First-principles data

## yttrium scandium indium nitride (YScIn2N4) in R3m, #160, (0001) plane strained biaxially by +1%
GGA-PBEsol results
conduction-band effective mass: 0.37 m₀

## CdGeTeO6 in P-31m, -1.5% biaxial strain in the (0001) plane
rev-vdW-DF2 results
atomic volume: 12.6 Å3/atom

## WCl3Br in C2/m, #12, at 2 GPa
MACE-MPA-0+D3(BJ) (machine-learned potential) results
atomic volume: 22.1 Å3/atom

## BaO6Br2 in C2/c, #15
HSE results
calculated smallest valence-to-conduction band gap at the same k-point: 6.204 eV
modulus of rigidity (Hill average): 12.90 GPa
modulus of elasticity (Hill average): 32.38 GPa
νH: 0.255
longitudinal wave velocity of the polycrystalline aggregate: 3.192 km/s
vt (polycrystal): 1.830 km/s

## niobium aluminum tin carbide (Nb6AlSnC2) in Fm-3m, #225
optB88-vdW results
calculated band gap Eg: 0.00 eV

## GaNCl in C2/m, #12
HSE results
calculated band gap Eg: 3.84 eV

## Li-Ta-Pt-Zn compound LiTaPtZn in F-43m, #216
LDA results
remark: without LO-TO splitting
highest optical phonon frequency at Γ: 430 1/cm

## Pt-Ni-Ga compound Pt4NiGa in Cmmm, #65, (110)-layered antiferromagnetic order
r²SCAN results
calculated band gap Eg: 0.00 eV

## A15 Nb3Pt in Pm-3n, -3% biaxial strain in the (110) plane
r²SCAN results
crystal density: 11.74 g/cm^3
mean NN distance: 2.623 angstrom
shortest Pt–X distance (X in the first shell): 2.824 angstrom
distance from platinum to the furthest atom in its first coordination sphere: 2.942 angstrom
out-of-plane strain ε⊥ for the (110) orientation: 3.030 %
experiment: unstrained Nb3Pt (Pm-3n): density 11.5 g/cm³

## titanium cobalt sulfide (Ti3CoS6) in R3, #146, R3-type order, 55% pairs of dissimilar atoms
HSE results
maximum site-projected spin moment: 2.403 μB

## zinc indium gallium germanide (Zn2In2GaGe) in P1, #1, (001) plane strained biaxially by -1.6%
r²SCAN results
atomic volume: 19.5 Å3/atom

## Mg3Hg4Se2Te5 in R3m, #160
SevenNet-0 (machine-learned potential) results
modulus of rigidity (Hill average): 10.02 GPa
modulus of elasticity (Hill average): 27.45 GPa
elastic constant C11: 48.19 GPa
elastic constant C12: 27.36 GPa
elastic constant C13: 26.45 GPa
elastic constant C33: 60.78 GPa